Q: What does rev-vdW-DF2 give for an ordered monolayer of the amine C6H7N (R-NH2 → RNH2*, R = phenyl) on bare β-Ga2O3(010) (4.37 molecules per nm², 3 per cell) (remark: this kind of calculation missed its lab check; such tilts were far too large)?
A: The mean tilt angle θ of the tails relative to the surface normal is 23.7 degrees.